Calculated properties

Ir5Al6 (space group Immm), (001) surface, 19.0 Å film / SOGGA (remark: doubtful: the k-mesh, or the interpolation on it, may be too coarse) / workfunction 4.82 eV
La3Pt2CuIn3 (space group P-62m), (10-10) slab, 6.7 Å thick film / r2SCAN+SOC / workfunction 2.62 eV
ZrTa2WC4 (space group I-4m2), (100) surface, 6.7 Å film / r2SCAN+SOC / workfunction 3.30 eV
TaW2Mo8 (space group C2/m), (001) slab, 17.8 Å thick film / GGA-PBEsol / workfunction 4.08 eV
VMo2CrN4 (space group P3m1), (11-20) slab, 4.2 Å thick film / GGA-PBEsol / workfunction 4.11 eV
RhCu5 (space group R32), (10-10) slab, 6.4 Å thick film / HSE06 hybrid DFT / workfunction 4.41 eV
CaScPt2Ga2 (space group P-3m1), (11-20) slab, 4.4 Å thick film / HSE12s / workfunction 3.97 eV
ZrIrP (space group P-62m), (10-10) surface, 5.5 Å film / r2SCAN meta-GGA / workfunction 3.55 eV
MgPrGa (space group P-62m), (10-10) slab, 6.4 Å thick film / GGA-PBEsol / workfunction 2.77 eV
PdNi4 (space group I4/m), (110) slab, 4.0 Å thick film / r2SCAN meta-GGA / workfunction 4.34 eV
TiNiAl2 (space group Cmcm), (001) slab, 15.6 Å thick film / mBEEF / workfunction 4.19 eV
Ta6CrRu (space group I4/mmm), (100) slab, 11.2 Å thick film / HSE06 hybrid DFT / workfunction 4.73 eV